HSE06 on r²SCAN geometries gives N on C's site at the extrinsic stacking fault on (111) in SiC in F-43m (charge +1) (remark: not checked against measurements) a dopant segregation energy at the site closest to the fault plane, taken from the side of the polar fault with the lower dopant energy, negative values meaning segregation is favored of 0.156 eV and a minimum segregation energy over sites near the planar fault, for the side of the polar fault on which the defect has the lower energy, negative if bound to the fault of 0.032 eV. r2SCAN meta-GGA gives a Zn atom (bonded to 4 O; 3.97 Å from the defect) at interstitial H (charge -1; as H on metal; nearest metals Zn at 1.7 Å, In at 2.0 Å, In at 2.6 Å, Zn at 3.0 Å and Ga at 3.1 Å) in In-Ga-Zn oxide (amorphous, 1:2:1 metal atomic ratio) (remark: such values missed their lab check; a learned potential made the glass; usually not the lowest form at this charge; the sign means little, as η is near 1) a ⁶⁷Zn quadrupole coupling C_Q (eQV_zz/h) of 18.2 MHz and a quadrupolar asymmetry of 0.93. ωB97M-V/SMD//B3LYP-D4 predicts that the aqueous cleavage of the B-F bond of [B(OH)2F-F]⁻ by acid hydrolysis with H3O⁺ (3 further explicit waters, etchant at 1 mol/L, dissociative path) (remark: this method missed its lab check) has an electronic energy of the entrance-channel complex relative to the separated-reactant asymptote of -65.9 kJ/mol, an electronic energy of the first transition state relative to the separated reactants (B-F breaks and H transfer) of -16.1 kJ/mol, an electronic energy of the intermediate relative to the separated reactants (with the bond broken and nothing in its place) of -34.8 kJ/mol, a second-transition-state electronic energy ΔE measured from the isolated reactants (B–O bond making) of -18.0 kJ/mol and an electronic energy change from the isolated reactants to the product complex of -39.1 kJ/mol. RPBE//rev-vdW-DF2 predicts that AlF adlayer on the Mo(321) surface (simulation cell of 1.11 nm² in the surface plane) (remark: not checked against measurements) has a mean energy of adsorption per adsorbed species at 0.9 nm⁻² (more negative = stronger binding, zero = unbound) of -2.76 eV, a mean energy of adsorption per adsorbed species at 5.4 nm⁻² (more negative = stronger binding, zero = unbound) of -2.80 eV, a mean energy of adsorption per adsorbed species at 10.8 nm⁻² (more negative = stronger binding, zero = unbound) of -2.65 eV, a mean energy of adsorption per adsorbed species at 12.6 nm⁻² (more negative = stronger binding, zero = unbound) of -2.56 eV, a mean energy of adsorption per adsorbed species at 14.4 nm⁻² (more negative = stronger binding, zero = unbound) of -2.46 eV and a mean energy of adsorption per adsorbed species at 16.2 nm⁻² (more negative = stronger binding, zero = unbound) of -2.38 eV. transition-state theory on ωB97M-V//r²SCAN+rVV10 predicts that the reaction SiMe3(NHSiMe3) → SiMe3* + NHSiMe3* (SiMe3(NHSiMe3) = hexamethyldisilazane) on non-crystalline HfO2 with 6.7 surface OH groups per square nanometer (1.19 nm² periodic slab, gas held at 10 Pa) (remark: r2SCAN+rVV10 missed its lab check on sticking probabilities; one patch of a glass that a learned potential made; with estimated vibrations) has a decadic logarithm of the rate coefficient in s⁻¹ for reaction out of the adsorbed state at 250 °C of 0.4. CCSD(T)//ωB97X-D3(BJ) gives the gas-phase dissociative electron attachment e⁻ + c-C4H7F → C4H7⁻ (SMILES [CH]1CCC1) + F (parent molecule: fluorocyclobutane) (remark: not checked against measurements) a thermodynamic energy threshold E_thr at 0 K of 5.01 eV. harmonic transition-state theory on RPBE//rev-vdW-DF2 gives the reaction Ir(acac)* → Ir(CH3C(O)CC(CH3)O)* + H* on Ir(211) (acac: acetylacetonate) a lg(k_fwd/s⁻¹) at 200 °C of 8.6, a lg(k_fwd/s⁻¹) at 300 °C of 9.5, a lg(k_fwd/s⁻¹) at 400 °C of 10.1 and a log10(k_rev/s⁻¹) at 300 °C, per site at unit coverages of 8.0. r²SCAN molecular dynamics predicts that a recoiling O atom in Al2O3 (corundum structure, bonded to 4 Al, 190-atom cell at 0 K, kicked about 3° off the line of one of its bonds, away from that neighbour, 45° from pointing at a bonded neighbour, 60° from the c axis, on a line that passes 1.0 Å from the O atom 4.5 Å ahead) (remark: this method missed its lab check in oxides; from the kinematics of one head-on collision with a free atom) has a minimum hydrogen ion kinetic energy to reach the recoil threshold for any stable defect of 153 eV, a minimum helium ion kinetic energy to reach the recoil threshold for any stable defect of 53.4 eV, a minimum boron ion kinetic energy to reach the recoil threshold for any stable defect of 35.5 eV, a minimum fluorine ion kinetic energy to reach the recoil threshold for any stable defect of 34.5 eV, a minimum argon ion kinetic energy to reach the recoil threshold for any stable defect of 41.9 eV and a minimum arsenic ion kinetic energy to reach the recoil threshold for any stable defect of 59.0 eV. PBEsol on r²SCAN+rVV10 geometries gives N dopant on the O site at the 180° (100) domain wall in orthorhombic Pca2_1 Hf0.5Zr0.5O2 (one defect of charge -1 per 51 Å² of wall, located at (0.25, 0.25, 0.25) of the non-polar parent cell, 4-coordinate oxygen site, cation species alternating plane by plane along c, tetragonal pattern conserved, polar layers in registry) (remark: not checked against measurements; the fixed cell favours places midway through a step; uncorrected for its images' field, which can attract the wall) an energy of attraction between the defect and the domain wall (negative if they repel) of -0.018 eV. RPBE//rev-vdW-DF2 gives the step in which adsorbed WO2Cl2 and adsorbed B react to give adsorbed WO2Cl and adsorbed BCl on W(110) (remark: a pose with a barely broken bond is lower) an activation energy relative to the separately adsorbed reactants of 0.22 eV. r²SCAN+rVV10 predicts that a free-standing (100) film of 3 cation layers cut from body-centred tetragonal (P42/mnm) GaN (orientation given in the axes of a 5.5 × 5.5 × 3.2 Å cell, both faces clean) (remark: not checked against measurements) has a mean interplanar spacing of cation planes 1 and 2 over both film surfaces, indexed from each surface inwards of 2.590 Å. rev-vdW-DF2//r²SCAN+rVV10 predicts that the reaction SnH4(g) → SnH3* + H* (dissociative adsorption; SnH3 goes to the Ge atom and H to the Si atom) at the two atoms of one dimer (bare Si and bare Ge) on 2×1-reconstructed Si(001), otherwise H-terminated (2.36 nm² slab cell) (remark: r2SCAN+rVV10 missed its lab check on barriers) has an activation energy from the adsorbed state of 0.10 eV, an ETS − E(separated reactants) of -0.48 eV, a reverse activation energy of 1.74 eV and an Ea,overall (largest energy increase from any state to a later one) of 0.10 eV. LAK on r²SCAN geometries gives an O atom (neighbours Ga at 2.01 Å (which has 5 O), In at 2.18 Å (6 O), In at 2.18 Å (5 O), In at 2.19 Å (6 O); 3.07 Å from the defect) at an O vacancy (charge +2; the missing O was bonded to 3 In and 1 Ga; nearest metals Ga at 1.9 Å, In at 2.3 Å, In at 2.5 Å, In at 2.5 Å and In at 3.4 Å) in amorphous In-Ga-O with In:Ga = 3:1 (remark: such values missed their lab check; a learned potential made the glass; includes a lasting rearrangement of the glass; the sign means little, as η is near 1) a ¹⁷O QCC (C_Q) of 1.68 MHz and a quadrupolar asymmetry of 0.95. r²SCAN+rVV10 predicts that one Sn atom on free-standing graphene with a six-atom hole (one ring) whose 6 rim atoms are replaced by O (where it lands) (remark: this method missed its lab check) has a distance of the atom from the monolayer mid-plane of 0.00 Å. RPBE//r²SCAN+rVV10 predicts that the etch step *Zr + *OH + HI(g) → *Zr-I + H2O(g) (HI turning OH into H2O) on hydroxylated monoclinic ZrO2(-111), with 4.5 bridging OH per nm² (1.33 nm² cell) (remark: not checked against measurements) has a pre-reaction adsorption energy, negative for a bound state of 0.09 eV, a reaction energy from the separated reactants to the separated products of -0.59 eV, an energy change from the separated reactants to the products as adsorbed, desorption not included of -1.04 eV and a desorption energy of the product molecule of 0.45 eV. r2SCAN meta-GGA predicts that a Zn atom (neighbours O at 1.91, 2.00, 2.07 and 2.41 Å; H at 1.65 Å; nearest metal Zn at 2.86 Å; 1.65 Å from the defect) at an O vacancy holding one H (charge -1; as H on metal; the missing O was bonded to 4 Zn; nearest metals Zn at 1.3 Å, Zn at 1.7 Å, Zn at 1.7 Å, Zn at 2.8 Å and In at 3.3 Å) in amorphous In-Zn-O with In:Zn = 1:3 (remark: not checked against measurements; a learned potential made the glass; it may ionize in a larger cell; metals trap two of the electrons, and in HSE06 such forms are almost never as stable as charge +1; includes a lasting rearrangement of the glass; without the cell's charged background, about 0.2 eV higher per unit of positive charge; with the core hole its sign may differ) has a ΔEB(Zn 1s, initial state) with respect to the pristine-film Zn average of 0.12 eV and an initial-state chemical shift of the Zn 1s XPS binding energy from the same atom's defect-free value of 0.49 eV. HSE06//r²SCAN+rVV10 predicts that 2D MoS2 (one monolayer thick) after uptake of 8.6 Cl atoms per nm² (lateral cell area of 1.40 nm²) (remark: a rebuilt layer, which a real surface needn't reach) has an E_vac(modified) − E_vac(unmodified), each relative to the potential deep in the slab of 1.71 eV. rev-vdW-DF2 predicts that the RuH2(PF3)* → RuH2* + PF3* step on ruthenium/silicon-terminated CsCl-type RuSi(110) (remark: this method puts whole depositions too far uphill) has a reaction energy E_rxn, non-interacting separate adsorbates of 0.16 eV. HSE06 hybrid DFT predicts that an N atom (bonded to 4 Si at 1.80 to 2.03 Å; 2.0 Å from the defect's centre; 5.5 Å into the amorphous Si3N4 from the interface) at a Si dangling bond (backed by three N) (charge +1; 6.4 Å into the amorphous Si3N4 from the interface) in a stack of SiO2-covered Si3N4 (model 2) (remark: one small model of the interface) has an IAO partial charge on N in the ground state of -1.04 e. r²SCAN-D4//PBE0-D3(BJ) gives the gas-phase reaction HfCp2(OEt)2 → HfCp2(OEt) + OEt (remark: not checked against measurements) a bond dissociation enthalpy at 298 K of 397.7 kJ/mol. r²SCAN on r²SCAN+rVV10 geometries predicts that a Cl atom (bonded to Mg of the surface; accepting an H bond from O) of reacted HCl (split into Cl (on Mg) and H (on O)) on MgO(100) (clean surface) (adsorbate coverage of 0.71 per nm²) (remark: other products may be lower) has a Q_Bader of Cl (ground state) of -0.82 e, a QTAIM charge of Cl in the presence of the core hole, including the hole's charge of 0.02 e and an adsorbate's uptake of Bader electrons in response to core ionisation (overstates the charge transfer) of 0.16. PW6B95-D3(BJ)//ωB97X-D3(BJ) predicts that the reactant complex of the gas-phase oxidative addition Rh(EtCp) + SiH2Cl2 → Rh(SiH2Cl)(EtCp)Cl (S = 1) (remark: not checked against measurements) has an enthalpy minus the summed enthalpies of the isolated reactants, all at 298 K of -134.2 kJ/mol. RPBE on r²SCAN geometries gives Al dissolved in hexagonal VN in P-6m2, No. 187 (element-rich limits at μi = μi(pure element) or where a vacancy formation energy reaches zero, other compounds neglected) (remark: not checked against measurements; a structure wasn't relaxed in its final electronic state) an activation energy for interstitial diffusion at equilibrium under V-rich conditions, referenced to the most stable site of 8.19 eV and an activation energy for interstitial diffusion at equilibrium under N-rich conditions, referenced to the most stable site of 10.14 eV. r²SCAN+rVV10 gives a 5-atom Mo cluster on bare β-Mo2N(001) (most favorable adsorption geometry found, cluster unreacted with the surface) (remark: this method missed its lab check; rests on an intact structure that is metastable against reacting with the surface; the slab's magnetism may be an artefact) a reaction energy for dissociation into adsorbed fragments of 3 and 2 atoms of 1.98 eV.